First-principles data

α-cristobalite SiO2(101) slab bearing 4.9 single silanols (≡Si-OH) per square nanometer of surface, band of the antisymmetric Si-H stretch of SiH2 bonded to I and O (one mode per cell) at the reacting site after the step O-H* + SiH2I2 → O-SiH2I* + HI, 1.6 nm² supercell | r²SCAN+rVV10 (remark: not checked against measurements; the product may have lower forms) | out-of-plane IR intensity per cell: 11 km/mol